Simulation summary

Compound  System  Method  Remark  Result
Ga-vacancy defect near the interface of a pseudomorphically strained Al<sub>0.5</sub>Ga<sub>0.5</sub>N epilayer on GaN(0001)  6.2 Å into the GaN from interface 1 (Ga-face (0001) GaN against Al<sub>0.5</sub>Ga<sub>0.5</sub>N), site bonded to 4 N  r2SCAN  one site in one model; the defect moves or rebonds away from this site; the same calculation in HSE06 missed its lab check  +3/0 trap level above the GaN valence band edge 0.11 eV
Ga dangling bond (backed by three N) with the Ga replaced by Mg, near the interface of Si<sub>3</sub>N<sub>4</sub> on the polar faces of GaN  depth 0.6 Å in the GaN, Ga-polar (0001) face against Si<sub>3</sub>N<sub>4</sub>, interface 1  r2SCAN  one site in one model; one charge is only metastable; the defect moves or rebonds away from this site; the same calculation in HSE06 missed its lab check  0/-2 trap level above the GaN valence band edge 2.56 eV
C on N's site with added H near the interface of SiO2 on the polar faces of GaN  depth 3.9 Å in the GaN, Ga-polar (0001) face against SiO<sub>2</sub>, interface 1  HSE06  one site in one model; this method missed its lab check  +1/0 trap level above the GaN valence band edge 0.00 eV
C on Ga's site with added H near the interface of Al2O3 on GaN(0001)  depth 1.3 Å in the GaN, Ga-polar (0001) face against Al<sub>2</sub>O<sub>3</sub>, interface 1  TASK  one site in one model; a metastable level in HSE06; the passivant doesn't stay bonded at the defect; includes a wider rearrangement of the stack; the same calculation in HSE06 missed its lab check  -1/-2 trap level above the GaN valence band edge 2.80 eV